Calculated properties

Au<sub>2</sub>Pd<sub>3</sub>Sn<sub>2</sub> (C2/m) was studied in PET-OMAD-S (machine-learned potential), where its Hill shear modulus equals 19.48 GPa, its isotropic Young's modulus in the Voigt–Reuss–Hill (VRH) scheme equals 55.67 GPa, its ν<sub>VRH</sub> equals 0.429, its polycrystalline longitudinal sound velocity equals 3.436 km/s, its polycrystalline transverse sound velocity equals 1.215 km/s and its Debye temperature (elastic) equals 159.6 K. Within HISS+SOC, SrBeSbH (P3m1) is found to have a computed band gap E<sub>g</sub> of 1.98 eV. Within r²SCAN+rVV10, Rb at the Ba position in BaAg<sub>2</sub>BiAs (P4/nmm) (1 in every 8 substituted) (remark: doubtful) is found to have a substitution energy of 1.82 eV. Within EAM (force field), the Ta<sub>3</sub>Mo (110) surface (Imma) (7.9-Å-thick slab) is found to have a surface formation energy of 2.43 J/m². Within hybrid DFT (HSE06), Na5AuBr2Cl2 (C2/m) is found to have a ρ of 3.548 g cm⁻³, a ⟨d<sub>NN</sub>⟩ of 2.887 Å, a lattice parameter a of 13.79 Å, a cell length b of 4.121 Å, a c-axis length of 10.29 Å and an angle between the a and c axes of the conventional cell of 119.8 deg. A neutral H interstitial in Au8In (C2/m) (27-atom cell, In-rich) was studied in PET-MAD-S 1.6 (machine-learned potential), where its E<sub>f</sub> equals 0.85 eV. Within SevenNet-0 (machine-learned potential), the Pd<sub>3</sub>Sn<sub>4</sub> (10-11) surface (R-3m) (3.7-Å-thick slab) is found to have a surface formation energy of 0.45 J/m². A neutral As antisite on the Nb site (site 3 of 3) in Ta<sub>2</sub>Nb<sub>4</sub>As<sub>3</sub>P<sub>3</sub> (C2) (vs. pure elements, 36 atoms/cell) was studied in MS1 (remark: doubtful: it includes the strain energy of another functional's geometry), where its E<sub>f</sub> equals 4.45 eV. Within PET-OMat-S (machine-learned potential), MgCd2STeSe (C2/c) is found to have an atomic volume of 24.1 Å³/atom. the TaNbCo (110) surface (Fmmm) (4.3-Å-thick slab) was studied in SOGGA, where its workfunction equals 4.10 eV. The neutral Bi self-interstitial in demicheleite-(Cl) (BiSCl) (24 atoms per supercell) was studied in rev-vdW-DF2, where its maximum host-atom displacement Δr<sub>max</sub> equals 1.642 Å. TaSn<sub>2</sub>S<sub>4</sub>Se<sub>2</sub> (Cm) was studied in rVV10 (remark: without LO-TO splitting), where its ω<sub>max</sub>(Γ) equals 314 cm^-1. Within DFT-PBEsol, YSc<sub>4</sub>Pd<sub>5</sub> (P4/mmm) is found to have an electronic density of states near the Fermi level (within about 0.2 eV) of 0.609 states/eV per atom. A neutral Zn vacancy in CoZnSnO4 (Imma) (28-atom cell) was studied in SCAN+rVV10 (remark: doubtful: the moment doesn't fit the electron count, so bands are partly filled on this k-mesh), where its net spin magnetic moment per cell equals 13.67 Bohr magnetons and its max. atomic spin moment m<sub>s</sub> equals 2.877 Bohr magnetons. the Pt (10-10) surface (P6<sub>3</sub>/mmc) (9.5-Å-thick slab) was studied in DFT-PBEsol, where its workfunction equals 5.62 eV. When Pt (phase not stated) is measured, the work function is 5.7 eV (approximate, effective work function of electrode). Within DFT (r2SCAN), a neutral Au vacancy in Ca2Au3Zn6 (P31m) (33-atom cell, from the pure elements) is found to have an E<sub>f</sub> of 1.54 eV. A neutral Au vacancy in NaAuO<sub>2</sub> (Cmcm) (48 atoms per supercell) was studied in EV93, where its computed largest energy gap near the Fermi level equals 1.113 eV and its computed energy gap between occupied and unoccupied states equals 0.000 eV. Within DFT (r2SCAN), a neutral H interstitial in TiNbMo6 (Amm2) (32-atom cell, from the pure elements) is found to have an E<sub>f</sub> of 0.05 eV. Within hybrid DFT (HSE06), a neutral Ta antisite on the Ge site (site 1 of 2) in YGe<sub>2</sub>TaO<sub>8</sub> (I-4) (24 atoms per supercell) is found to have a computed largest energy gap near the Fermi level of 4.059 eV, a computed energy gap between occupied and unoccupied states of 0.472 eV, a net spin magnetic moment per cell of 1 Bohr magnetons and a max. atomic spin moment m<sub>s</sub> of 0.596 Bohr magnetons. A neutral N vacancy (next to 2 Mo and 3 Ta) in Ta<sub>2</sub>MoN<sub>3</sub> (Pmc2<sub>1</sub>) (vs. pure elements, 24 atoms/cell) was studied in r²SCAN+SOC (remark: doubtful: it includes the strain energy of another functional's geometry), where its E<sub>f</sub> equals 2.03 eV. Within DD-r²SCANH, the neutral H interstitial in ordered Mg<sub>0.5</sub>Cd<sub>0.5</sub>S<sub>0.5</sub>Se<sub>0.5</sub> (P3m1) (48 atoms per supercell) is found to have a computed largest energy gap near the Fermi level of 2.036 eV and a computed energy gap between occupied and unoccupied states of 0.000 eV. Within revTPSS, Y at the Sn position in yuanjiangite (AuSn) (x_Y = 25%) is found to have an electronic density of states near the Fermi level (within about 0.4 eV) of 0.430 states/eV per atom. Within hybrid DFT (HSE06), the Au<sub>2</sub>CuSn<sub>3</sub> (11-20) surface (P6<sub>3</sub>22) (3.7-Å-thick slab) (remark: doubtful) is found to have a workfunction of 4.45 eV. PdSi7O16 (P1) (middle pair) was studied in DFT-PBEsol (remark: doubtful: the cells may differ in a second way, such as a distortion that only some of them made, so their differences needn't come from the stated change), where its pair interaction energy E<sub>int</sub> (negative values indicate attraction) equals -0.025 eV.